Calculated properties

GeCuPF (P4/mmm, No. 123) by GGA-PBE => N(E) within ~0.2 eV of EF 0.175 states/eV per atom, mean magnitude of the group velocity on the Fermi surface 10.67 10⁵ m/s, G_VRH 43.11 GPa, modulus of elasticity (Hill average) 108.7 GPa, elastic stiffness coefficient c11 109.6 GPa, elastic stiffness coefficient c12 28.59 GPa
HfZr3C4 (Pm-3m) by GGA-PBE => N(E) within ~0.2 eV of EF 0.142 states/eV per atom
HfPdSiP (P4/nmm, No. 129) by LDA => N(E) within ~0.2 eV of EF 0.577 states/eV per atom
KLaPt2Sb2 (Pmm2, No. 25), (001) biaxial strain, ε∥ = -1.5%, ε⊥ = 0 by vdW-DF-cx => N(E) within ~0.2 eV of EF 0.548 states/eV per atom
Ga5N2Sb3 (Imm2), at 3 GPa by SCAN => N(E) within ~0.2 eV of EF 0.225 states/eV per atom
MnCoAlSi (F-43m, No. 216), uniaxial strain ε = +0.75% along [111] by optB88-vdW (remark: doubtful) => N(E) within ~0.2 eV of EF 0.686 states/eV per atom
Cd2BiPTe6 (P31m, No. 157) by GGA-PBE => N(E) within ~0.2 eV of EF 0.522 states/eV per atom
K2TiWO6 (P4/mmm, No. 123) by GGA-PBEsol => N(E) within ~0.2 eV of EF 0.082 states/eV per atom
HfRuN2 (P3m1, No. 156), constrained to the HfNbN2 lattice by r²SCAN+rVV10 (remark: doubtful: the cells may differ in a second way, such as a distortion that only some of them made, so their differences needn't come from the stated change) => N(E) within ~0.2 eV of EF 0.156 states/eV per atom
BaSrPCl (P4/mmm, No. 123) by GGA-PBEsol => N(E) within ~0.2 eV of EF 0.131 states/eV per atom, G_VRH 23.29 GPa, modulus of elasticity (Hill average) 58.54 GPa, elastic stiffness coefficient c11 68.34 GPa, elastic stiffness coefficient c12 36.13 GPa, elastic stiffness coefficient c13 10.61 GPa
ZrAlB4 (Pmmm, No. 47) by r²SCAN => N(E) within ~0.2 eV of EF 0.146 states/eV per atom
ThCr2Si2-type SrPd2Sb2 by GGA-PBE => N(E) within ~0.2 eV of EF 0.390 states/eV per atom
famatinite (Cu3SbS4) by GGA-PBEsol => N(E) within ~0.2 eV of EF 0.251 states/eV per atom
Fe2CoNiB4 (Pm, No. 6), (001)-plane biaxial strain: -1% by GGA-PBE => N(E) within ~0.2 eV of EF 0.484 states/eV per atom, near-EF spin polarization -55.31 %, largest local spin magnetic moment μ_spin 0.901 μB, E_strain 2.020 meV atom⁻¹, mean in-plane stress σ∥ (positive = tensile) -4.103 GPa
TiNb2MoN4 (P-3m1, No. 164) by AM05 => N(E) within ~0.2 eV of EF 0.406 states/eV per atom
D03 Fe3Ga (Fm-3m, No. 225), constrained to the Fe3Al lattice by GGA-PBE => N(E) within ~0.2 eV of EF 0.909 states/eV per atom, mean magnitude of the group velocity on the Fermi surface 2.536 10⁵ m/s, near-EF spin polarization -44.61 %, G_VRH 43.77 GPa, modulus of elasticity (Hill average) 120.9 GPa, elastic stiffness coefficient c11 173.0 GPa